DFT results

transition-state theory on r2SCAN+rVV10 run on methylated a-SiO2 (SiOCH model) with 2.8 Si-CH3 and 1.4 OH per nm², reaction O-H* + SiH3Me → O-SiH2Me* + H2 (SiH3Me = methylsilane), 1.45 nm² supercell, gas pressure 10 Pa (remark: this method missed its lab check on sticking probabilities; one patch of a glass that a learned potential made; the slab may have a lower form) finished: log10 of the net rate per site in s⁻¹, ignoring competing reactions (150 °C) = -13.3, log10 of the net rate per site in s⁻¹, ignoring competing reactions (250 °C) = -10.7, log10 of the net rate per site in s⁻¹, ignoring competing reactions (350 °C) = -8.8, log10 of the net rate per site in s⁻¹, ignoring competing reactions (450 °C) = -7.5
transition-state theory on optB88-vdW//r2SCAN+rVV10 run on amorphous HfO2 with 6.7 OH per nm², reaction HfCl4 → HfCl3* + Cl* at a full inhibitor layer of 2,2,6,6-tetramethyl-3,5-heptanedione (enol) (bound by Hthd + OH* → C11H19O2* + H2O; 1.7 per nm²), 1.19 nm² cell, gas at 10 Pa (remark: not checked against measurements; from a constrained structure, not a true saddle; in the adsorbed product the ligand only bridges to the surface; one patch of a glass that a learned potential made; the product can fall back, so it assumes a further step that takes 1 s; the top may be a constrained point on the way into the layer; with estimated vibrations) finished: log10 of the net rate per site in s⁻¹, ignoring competing reactions (150 °C) = -11.5, log10 of the net rate per site in s⁻¹, ignoring competing reactions (250 °C) = -9.5, log10 of the net rate per site in s⁻¹, ignoring competing reactions (350 °C) = -8.1
transition-state theory on optB88-vdW//r2SCAN+rVV10 run on a-Al2O3 with a surface OH coverage of 7.2 per nm², reaction C6H6N* + H2O → aniline + OH* at a full inhibitor layer of aniline (bound by aniline + OH* → C6H6N* + H2O; 4.5 per nm²), 1.11 nm² supercell, gas pressure 10 Pa (remark: r2SCAN+rVV10 missed its lab check on layers' densities and losses; a higher saddle may lie on the way; one patch of a glass that a learned potential made; the loss may only thin the layer; the slab has a lower form) finished: log10 of the net rate per site in s⁻¹, ignoring competing reactions (150 °C) = -3.3, log10 of the net rate per site in s⁻¹, ignoring competing reactions (250 °C) = -2.5, log10 of the net rate per site in s⁻¹, ignoring competing reactions (350 °C) = -2.0, log10 of the net rate per site in s⁻¹, ignoring competing reactions (450 °C) = -1.6
transition-state theory on optB88-vdW//r2SCAN+rVV10 run on bare Ru(0001), reaction MoF6 → MoF5* + F*, 1.01 nm² cell, gas at 10 Pa (remark: r2SCAN+rVV10 missed its lab check on sticking probabilities) finished: log10 of the net rate per site in s⁻¹, ignoring competing reactions (150 °C) = 4.2, log10 of the net rate per site in s⁻¹, ignoring competing reactions (250 °C) = 4.2, log10 of the net rate per site in s⁻¹, ignoring competing reactions (350 °C) = 3.8, log10 of the net rate per site in s⁻¹, ignoring competing reactions (450 °C) = 1.7
transition-state theory on optB88-vdW//r2SCAN+rVV10 run on clean (110) facet of Mo, reaction C4H9S* → C4H8 + SH* at a full inhibitor layer of butanethiol (bound by BuSH → C4H9S* + ½ H2; 5.9 per nm²), in-plane cell area 1.54 nm² (remark: r2SCAN+rVV10 missed its lab check on layers' densities and losses; a higher saddle may lie on the way; the loss may only thin the layer; with estimated vibrations) finished: log10 of the net rate per site in s⁻¹, ignoring competing reactions (150 °C) = -7.1, log10 of the net rate per site in s⁻¹, ignoring competing reactions (250 °C) = -3.2, log10 of the net rate per site in s⁻¹, ignoring competing reactions (350 °C) = -0.6, log10 of the net rate per site in s⁻¹, ignoring competing reactions (450 °C) = 1.3
transition-state theory on optB88-vdW//r2SCAN+rVV10 run on clean (111) facet of Cu, reaction Ru(EtCp)2 → Ru(EtCp)* + EtCp* (Ru(EtCp)2 = bis(ethylcyclopentadienyl)ruthenium) at a full inhibitor layer of 1,3-dimethylimidazol-2-ylidene (bound by IMe → C5H7N2* + ½ H2; 3.4 per nm²), 1.48 nm² supercell, gas pressure 10 Pa (remark: not checked against measurements; a surface atom is drawn up, over an unknown barrier; from a constrained structure, not a true saddle; the final products' energy is unknown; with estimated vibrations) finished: log10 of the net rate per site in s⁻¹, ignoring competing reactions (150 °C) = -33.4, log10 of the net rate per site in s⁻¹, ignoring competing reactions (250 °C) = -27.2, log10 of the net rate per site in s⁻¹, ignoring competing reactions (350 °C) = -22.8
transition-state theory on ωB97M-V//r2SCAN+rVV10 run on amorphous Si3N4 with 4.3 NH2 and 4.3 NH per nm², reaction Mo(CO)6 → Mo(CO)5* + CO at a full inhibitor layer of 2,2,6,6-tetramethyl-3,5-heptanedione (enol) (bound by Hthd + NH2* → C11H19O2* + NH3; 1.7 per nm²), 1.16 nm² cell, gas at 10 Pa (remark: not checked against measurements; from a constrained structure, not a true saddle; its edge-sharing tetrahedra may be unusually reactive; one patch of a glass that a learned potential made; the final products' energy is unknown; the slab has a lower form; with estimated vibrations) finished: log10 of the net rate per site in s⁻¹, ignoring competing reactions (150 °C) = -61.9, log10 of the net rate per site in s⁻¹, ignoring competing reactions (250 °C) = -50.1, log10 of the net rate per site in s⁻¹, ignoring competing reactions (350 °C) = -42.1
transition-state theory on optB88-vdW//r2SCAN+rVV10 run on clean TiN(100), reaction RuCp2 → C10H9Ru* + H* (by C-H scission, with the H going to the surface's N; RuCp2 = bis(cyclopentadienyl)ruthenium) at a full inhibitor layer of aniline (bound by aniline → C6H6N* + ½ H2; 4.5 per nm²), 1.78 nm² supercell, gas pressure 10 Pa (remark: not checked against measurements; from a constrained structure, not a true saddle; its electronic state is in doubt; the final products' energy is unknown; with estimated vibrations) finished: log10 of the net rate per site in s⁻¹, ignoring competing reactions (150 °C) = -49.1, log10 of the net rate per site in s⁻¹, ignoring competing reactions (250 °C) = -39.7, log10 of the net rate per site in s⁻¹, ignoring competing reactions (350 °C) = -33.2
transition-state theory on r2SCAN+rVV10 run on amorphous TiO2 with 4.1 OH per nm², reaction O-H* + MoF6 → O-MoF5* + HF (with that O pulled off the surface in the product's settled form), 1.46 nm² cell, gas at 10 Pa (remark: this method missed its lab check on sticking probabilities; a higher saddle may lie on the way; an unconfirmed saddle; one patch of a glass that a learned potential made; with estimated vibrations) finished: log10 of the net rate per site in s⁻¹, ignoring competing reactions (150 °C) = 3.3, log10 of the net rate per site in s⁻¹, ignoring competing reactions (250 °C) = 3.1, log10 of the net rate per site in s⁻¹, ignoring competing reactions (350 °C) = 2.7, log10 of the net rate per site in s⁻¹, ignoring competing reactions (450 °C) = 2.4
transition-state theory on optB88-vdW//r2SCAN+rVV10 run on bare W(110), reaction [C4H12NSi]* + Hf(NMe2)4 → NMe2* + [C4H12NSi]Hf(NMe2)3* (Hf(NMe2)4 = tetrakis(dimethylamido)hafnium) at a full inhibitor layer of bis(dimethylamino)dimethylsilane (bound by SiMe2(NMe2)2 → SiC4H12N* + C2H6N*; 1.3 per nm²), 1.48 nm² cell, gas at 10 Pa (remark: not checked against measurements; from a constrained structure, not a true saddle; the final products' energy is unknown; with estimated vibrations) finished: log10 of the net rate per site in s⁻¹, ignoring competing reactions (150 °C) = -33.3, log10 of the net rate per site in s⁻¹, ignoring competing reactions (250 °C) = -28.3, log10 of the net rate per site in s⁻¹, ignoring competing reactions (350 °C) = -24.8